Task: estimate the BEEF-vdW result for TiSiC2 (P-4m2).
Answer: elastic constant C13 123.9 GPa, elastic constant C33 291.2 GPa, elastic constant C44 57.61 GPa, Voigt-Reuss-Hill Poisson ratio ν_VRH 0.335, polycrystalline longitudinal sound velocity 8.694 km/s and transverse elastic wave velocity in the polycrystal 4.330 km/s

Task: estimate the PBEsol result for Cu2AuMg (#119).
Answer: elastic constant C13 109.1 GPa, elastic constant C33 158.1 GPa, elastic constant C44 63.71 GPa, direction-averaged Drude plasma frequency 8.122 eV, basal-plane Drude plasma energy ħω_p 7.932 eV and intraband plasma frequency ω_p (E ∥ c) 8.489 eV

Task: estimate the PBEsol result for ZnLuAsO (#166).
Answer: elastic constant C13 57.48 GPa, elastic constant C33 190.0 GPa, elastic constant C44 51.04 GPa, Voigt-Reuss-Hill Poisson ratio ν_VRH 0.273, polycrystalline longitudinal sound velocity 4.576 km/s and transverse elastic wave velocity in the polycrystal 2.556 km/s

Task: estimate the LDA result for CaPbTe2 (R-3m).
Answer: elastic constant C13 36.67 GPa, elastic constant C33 69.96 GPa, elastic constant C44 41.02 GPa, Voigt-Reuss-Hill Poisson ratio ν_VRH 0.265, polycrystalline longitudinal sound velocity 3.488 km/s and transverse elastic wave velocity in the polycrystal 1.971 km/s

Q: What does HSE06 give for Y2GeS (R-3m)?
A: The elastic constant C13 is 46.42 GPa, the elastic constant C33 is 126.9 GPa, the elastic constant C44 is 62.87 GPa, the Voigt-Reuss-Hill Poisson ratio ν_VRH is 0.233, the polycrystalline longitudinal sound velocity is 5.203 km/s and the transverse elastic wave velocity in the polycrystal is 3.068 km/s.

Task: estimate the PBEsol result for AuNbTiHf (#99).
Answer: elastic constant C13 127.2 GPa, elastic constant C33 192.1 GPa, elastic constant C44 69.81 GPa, Voigt-Reuss-Hill Poisson ratio ν_VRH 0.365, polycrystalline longitudinal sound velocity 4.185 km/s and transverse elastic wave velocity in the polycrystal 1.928 km/s

Task: estimate the PBEsol+SOC result for Rb3ClBr2 (#164).
Answer: elastic constant C13 11.79 GPa, elastic constant C33 20.51 GPa, elastic constant C44 11.60 GPa, Voigt-Reuss-Hill Poisson ratio ν_VRH 0.285, polycrystalline longitudinal sound velocity 2.740 km/s and transverse elastic wave velocity in the polycrystal 1.503 km/s

Q: What does PBEsol give for MgRbAs3O6 (#146)?
A: The elastic constant C13 is 14.85 GPa, the elastic constant C33 is 71.90 GPa, the elastic constant C44 is 13.89 GPa, the Voigt-Reuss-Hill Poisson ratio ν_VRH is 0.234, the polycrystalline longitudinal sound velocity is 3.218 km/s and the transverse elastic wave velocity in the polycrystal is 1.898 km/s.

Q: What does HSE12s give for Hf3Pd (P4/mmm)?
A: The elastic constant C13 is 109.3 GPa, the elastic constant C33 is 128.5 GPa, the elastic constant C44 is 72.92 GPa, the Voigt-Reuss-Hill Poisson ratio ν_VRH is 0.329, the polycrystalline longitudinal sound velocity is 3.739 km/s and the transverse elastic wave velocity in the polycrystal is 1.889 km/s.

Q: What does PBEsol give for MgZn2Al2O6 (R3m)?
A: The elastic constant C13 is 106.5 GPa, the elastic constant C33 is 313.2 GPa, the elastic constant C44 is 49.77 GPa, the Voigt-Reuss-Hill Poisson ratio ν_VRH is 0.354, the polycrystalline longitudinal sound velocity is 7.461 km/s and the transverse elastic wave velocity in the polycrystal is 3.551 km/s.

Task: estimate the PBEsol result for YGe2NbO8 (I-4m2).
Answer: elastic constant C13 128.5 GPa, elastic constant C33 437.0 GPa, elastic constant C44 75.47 GPa, Voigt-Reuss-Hill Poisson ratio ν_VRH 0.317, polycrystalline longitudinal sound velocity 7.508 km/s and transverse elastic wave velocity in the polycrystal 3.888 km/s

Task: estimate the PBEsol result for Zn2CdMg5O8 (#123).
Answer: elastic constant C13 107.4 GPa, elastic constant C33 259.8 GPa, elastic constant C44 99.34 GPa, Voigt-Reuss-Hill Poisson ratio ν_VRH 0.263, polycrystalline longitudinal sound velocity 7.430 km/s and transverse elastic wave velocity in the polycrystal 4.214 km/s

Q: What does HSE06+D3(BJ) give for Ca3Sb2S4Te2 (R-3m)?
A: The elastic constant C13 is 32.41 GPa, the elastic constant C33 is 73.66 GPa, the elastic constant C44 is 39.20 GPa and the Voigt-Reuss-Hill Poisson ratio ν_VRH is 0.230.

Q: What does optPBE-vdW give for GaBP2 (P-4m2)?
A: The elastic constant C13 is 61.82 GPa, the elastic constant C33 is 212.1 GPa, the elastic constant C44 is 95.34 GPa, the Voigt-Reuss-Hill Poisson ratio ν_VRH is 0.195, the empirical-model Hv is 12.20 GPa and the polycrystalline longitudinal sound velocity is 7.617 km/s.

Q: What does PBEsol give for MoIrPt (I4mm)?
A: The elastic constant C13 is 232.8 GPa, the elastic constant C33 is 491.6 GPa, the elastic constant C44 is 166.4 GPa, the direction-averaged Drude plasma frequency is 6.693 eV, the basal-plane Drude plasma energy ħω_p is 7.741 eV and the intraband plasma frequency ω_p (E ∥ c) is 3.814 eV.

Task: estimate the PBEsol result for InY2N (#166).
Answer: elastic constant C13 50.29 GPa, elastic constant C33 166.4 GPa, elastic constant C44 49.22 GPa, direction-averaged Drude plasma frequency 3.975 eV, basal-plane Drude plasma energy ħω_p 4.512 eV and intraband plasma frequency ω_p (E ∥ c) 2.582 eV

Task: estimate the HSE06 result for ZnCuYLa (#99).
Answer: elastic constant C13 42.21 GPa, elastic constant C33 82.47 GPa, elastic constant C44 27.96 GPa, Voigt-Reuss-Hill Poisson ratio ν_VRH 0.289, polycrystalline longitudinal sound velocity 3.847 km/s and transverse elastic wave velocity in the polycrystal 2.097 km/s

Task: estimate the PBEsol result for SnBaN2 (#122).
Answer: elastic constant C13 65.20 GPa, elastic constant C33 78.75 GPa, elastic constant C44 41.84 GPa, Voigt-Reuss-Hill Poisson ratio ν_VRH 0.335, polycrystalline longitudinal sound velocity 4.456 km/s and transverse elastic wave velocity in the polycrystal 2.222 km/s

Q: What does BEEF-vdW give for PdMoZr2 (#123)?
A: The elastic constant C13 is 97.10 GPa, the elastic constant C33 is 203.0 GPa, the elastic constant C44 is 42.69 GPa, the direction-averaged Drude plasma frequency is 4.083 eV, the basal-plane Drude plasma energy ħω_p is 4.084 eV and the intraband plasma frequency ω_p (E ∥ c) is 4.080 eV.

Task: estimate the PBEsol result for In2SeCl4 (#139).
Answer: elastic constant C13 12.80 GPa, elastic constant C33 23.30 GPa, elastic constant C44 5.51 GPa, Voigt-Reuss-Hill Poisson ratio ν_VRH 0.334, polycrystalline longitudinal sound velocity 2.590 km/s and transverse elastic wave velocity in the polycrystal 1.292 km/s

Q: What does HSE06 give for SnRu2MnSc2 (#164)?
A: The elastic constant C13 is 69.80 GPa, the elastic constant C33 is 248.2 GPa, the elastic constant C44 is 84.78 GPa, the maximum spin magnetic moment on a single atom is 4.171 Bohr magnetons, the Voigt-Reuss-Hill Poisson ratio ν_VRH is 0.239 and the polycrystalline longitudinal sound velocity is 5.694 km/s.

Q: What does SG4 give for AgZn2GaTe4 (I-42m)?
A: The elastic constant C13 is 41.18 GPa, the elastic constant C33 is 65.38 GPa, the elastic constant C44 is 26.99 GPa, the Voigt-Reuss-Hill Poisson ratio ν_VRH is 0.323, the polycrystalline longitudinal sound velocity is 3.597 km/s and the transverse elastic wave velocity in the polycrystal is 1.841 km/s.

Task: estimate the PBEsol result for CaScS2 (R-3m).
Answer: elastic constant C13 55.96 GPa, elastic constant C33 141.3 GPa, elastic constant C44 72.91 GPa, direction-averaged Drude plasma frequency 4.490 eV, basal-plane Drude plasma energy ħω_p 4.816 eV and intraband plasma frequency ω_p (E ∥ c) 3.755 eV

Task: estimate the PBEsol result for RhLiSe2 (#166).
Answer: elastic constant C13 36.71 GPa, elastic constant C33 59.55 GPa, elastic constant C44 18.06 GPa, median optical transition energy E_med 2.140 eV, Voigt-Reuss-Hill Poisson ratio ν_VRH 0.308 and polycrystalline longitudinal sound velocity 3.874 km/s

Q: What does PBEsol give for Al5In2P3As4 (#160)?
A: The elastic constant C13 is 39.37 GPa, the elastic constant C33 is 140.2 GPa, the elastic constant C44 is 32.29 GPa, the Voigt-Reuss-Hill Poisson ratio ν_VRH is 0.280, the empirical-model Hv is 5.637 GPa and the polycrystalline longitudinal sound velocity is 5.613 km/s.

Q: What does HSE06 give for Ba2LaAu (P4/mmm)?
A: The elastic constant C13 is 14.42 GPa, the elastic constant C33 is 28.94 GPa, the elastic constant C44 is 11.99 GPa, the Voigt-Reuss-Hill Poisson ratio ν_VRH is 0.299, the polycrystalline longitudinal sound velocity is 2.340 km/s and the transverse elastic wave velocity in the polycrystal is 1.252 km/s.

Task: estimate the HSE06 result for InZnSc2 (#123).
Answer: elastic constant C13 63.30 GPa, elastic constant C33 101.0 GPa, elastic constant C44 77.33 GPa, Voigt-Reuss-Hill Poisson ratio ν_VRH 0.249, polycrystalline longitudinal sound velocity 5.007 km/s and transverse elastic wave velocity in the polycrystal 2.893 km/s

Task: estimate the r2SCAN result for CdAlPS (R3m).
Answer: elastic constant C13 46.77 GPa, elastic constant C33 150.0 GPa, elastic constant C44 27.91 GPa, Voigt-Reuss-Hill Poisson ratio ν_VRH 0.309, polycrystalline longitudinal sound velocity 5.656 km/s and transverse elastic wave velocity in the polycrystal 2.974 km/s

Q: What does PBEsol give for GdCuMnGe2 (I-4m2)?
A: The elastic constant C13 is 82.37 GPa, the elastic constant C33 is 171.1 GPa, the elastic constant C44 is 65.89 GPa, the maximum spin magnetic moment on a single atom is 7.011 Bohr magnetons, the Voigt-Reuss-Hill Poisson ratio ν_VRH is 0.271 and the polycrystalline longitudinal sound velocity is 4.682 km/s.

Task: estimate the r2SCAN result for AlPtPd2 (#123).
Answer: elastic constant C13 180.5 GPa, elastic constant C33 238.5 GPa, elastic constant C44 94.39 GPa, Voigt-Reuss-Hill Poisson ratio ν_VRH 0.356, polycrystalline longitudinal sound velocity 4.784 km/s and transverse elastic wave velocity in the polycrystal 2.261 km/s

Q: What does PBEsol give for NbTaTi (#156)?
A: The elastic constant C13 is 120.7 GPa, the elastic constant C33 is 266.9 GPa, the elastic constant C44 is 48.92 GPa, the direction-averaged Drude plasma frequency is 5.311 eV, the basal-plane Drude plasma energy ħω_p is 4.769 eV and the intraband plasma frequency ω_p (E ∥ c) is 6.256 eV.

Task: estimate the PBEsol result for Ga2MgGeN4 (#121).
Answer: elastic constant C13 142.2 GPa, elastic constant C33 227.7 GPa, elastic constant C44 140.8 GPa, Voigt-Reuss-Hill Poisson ratio ν_VRH 0.272, polycrystalline longitudinal sound velocity 7.516 km/s and transverse elastic wave velocity in the polycrystal 4.204 km/s